Computed values

Crystal; Case; Method; Remark; Result
bare TiN(100); "reaction Ru(tmm)(CO)3 → Ru(tmm)(CO)2* + CO* (Ru(tmm)(CO)3 = tricarbonyl(trimethylenemethane)ruthenium) at a full inhibitor layer of phenol (bound by phenol → C6H5O* + ½ H2; 5.6 per nm²), less one molecule per cell,, 1.78 nm² cell"; optB88-vdW//r2SCAN+rVV10; "not checked against measurements; from a constrained structure, not a true saddle"; "TS energy relative to separated reactants 3.69 eV; activation energy from the adsorbed state 4.60 eV; change in transition-state energy on inhibition, inhibited minus uninhibited, most favourable site on each surface 4.27 eV"
bare copper(111); "reaction HfCp(NMe2)3 → Hf(C5H5)(NMe2)2* + NMe2* (HfCp(NMe2)3 = (cyclopentadienyl)tris(dimethylamido)hafnium) at a full inhibitor layer of butanoic acid (bound by nPrCOOH → C4H7O2* + ½ H2; 6.1 per nm²), less one molecule per cell,, 1.48 nm² periodic slab model"; r2SCAN+rVV10; "not checked against measurements; a higher saddle may lie on the way; a surface atom is drawn up, over an unknown barrier; an unconfirmed saddle"; "TS energy relative to separated reactants 2.84 eV; activation energy from the adsorbed state 3.45 eV; change in transition-state energy on inhibition, inhibited minus uninhibited, most favourable site on each surface 3.61 eV"
a-HfO2 with an OH site density of 6.7 sites/nm²; "reaction [C3H4F3S]* + HfCl4 → Cl* + [C3H4F3S]HfCl3 at a full inhibitor layer of CF3C2H4SH (bound by CF3C2H4SH + OH* → C3H4SF3* + H2O; 3.3 per nm²), less one molecule per cell,, 1.19 nm² periodic slab model"; rev-vdW-DF2//r2SCAN+rVV10; "not checked against measurements; from a constrained structure, not a true saddle; one patch of a glass that a learned potential made; the constraint may raise the top; the products lie above the transition state"; TS energy relative to separated reactants 0.31 eV
bare ruthenium(0001); "reaction [C6H5S]* + Ru(EtCp)2 → EtCp* + [C6H5S]Ru(EtCp)* (Ru(EtCp)2 = bis(ethylcyclopentadienyl)ruthenium) at a full inhibitor layer of benzenethiol (bound by PhSH → C6H5S* + ½ H2; 1.9 per nm²), 1.57 nm² periodic slab model"; optB88-vdW//r2SCAN+rVV10; "not checked against measurements; from a constrained structure, not a true saddle"; "TS energy relative to separated reactants 2.88 eV; activation energy from the adsorbed state 3.80 eV"
bare tungsten(110); "reaction [C2H6N]* + WF6 → F* + [C2H6N]WF5 at a full inhibitor layer of bis(dimethylamino)dimethylsilane (bound by SiMe2(NMe2)2 → SiC4H12N* + C2H6N*; 1.3 per nm²), 1.48 nm² periodic slab model"; r2SCAN+rVV10; "not checked against measurements; a lower path may exist; an unconfirmed saddle; other bonds change too"; "TS energy relative to separated reactants -0.95 eV; activation energy from the adsorbed state 0.29 eV"
a-SiO2 with an OH site density of 4.1 sites/nm²; "reaction Mo(CO)6 → Mo(CO)5* + CO at a full inhibitor layer of (dimethylamino)dimethyl(octyl)silane (bound by SiMe2(nOct)(NMe2) + H* → SiC10H23* + C2H7N; 2.8 per nm²), 1.45 nm² periodic slab model"; ωB97M-V//r2SCAN+rVV10; "not checked against measurements; a higher saddle may lie on the way; an unconfirmed saddle; one patch of a glass that a learned potential made; the slab has a lower form"; "TS energy relative to separated reactants 1.77 eV; activation energy from the adsorbed state 2.61 eV; change in transition-state energy on inhibition, inhibited minus uninhibited, most favourable site on each surface 1.55 eV"
model of the native oxide film on cobalt, wurtzite CoO(0001) with bridging OH at a surface density of 5.7 nm⁻²; "reaction O-H* + MoO2Cl2 → O-MoO2Cl* + HCl at a full inhibitor layer of acetylacetone (enol) (bound by Hacac + OH* → C5H7O2* + H2O; 2.8 per nm²), 1.40 nm² periodic slab model"; rev-vdW-DF2//r2SCAN+rVV10; "not checked against measurements; from a constrained structure, not a true saddle; the top may be a constrained point on the way into the layer; the true top may be higher; this method nearly closes the oxide's gap"; "TS energy relative to separated reactants -0.61 eV; activation energy from the adsorbed state 1.69 eV; change in transition-state energy on inhibition, inhibited minus uninhibited, most favourable site on each surface 0.65 eV"